First-principles data

With HSE06 (partly with r2SCAN force constants) + T-matrix and Boltzmann transport, we obtain for Cu incorporated on the C sublattice (Cu_C) in 3C-silicon carbide (F-43m) (charge +2, 1 unpaired electron, no free-carrier scattering, 1e20 defects/cm³) (remark: the same calculation in r2SCAN missed its lab check on dopants that give free carriers; the defect's scattering is probably a little low; leaves out scattering by the defect's spin or reorientation; may not be converged in the phonon mesh; rough, as its electronic state depends on the k-points) a lattice thermal conductivity at 200 K of 176 W/(m K), a lattice thermal conductivity at 400 K of 126 W/(m K) and a lattice thermal conductivity at 600 K of 99.2 W/(m K).